Simulation summary

Q: What does r2SCAN+U give for EuCu3O4 (space group Pm-3n) (remark: without scattering by electrons or spins; metallic, and in good metals electrons carry most of the heat; the lattice part leaves out scattering by electrons, so may be too high)?
A: The r2SCAN+U phonon thermal conductivity in the a direction at room temperature from Boltzmann transport theory is 5.33 W m-1 K-1, the lattice thermal conductivity along the b axis at room temperature (BTE, r2SCAN+U) is 5.33 W m-1 K-1, the lattice thermal conductivity along the c axis at room temperature (BTE, r2SCAN+U) is 5.33 W m-1 K-1, the lattice thermal conductivity along the most conductive direction at room temperature (BTE, r2SCAN+U) is 5.33 W m-1 K-1 and the directionally averaged isotopically pure lattice thermal conductivity κ_lat at room temperature from the Boltzmann transport equation with r²SCAN+U is 5.37 W m-1 K-1.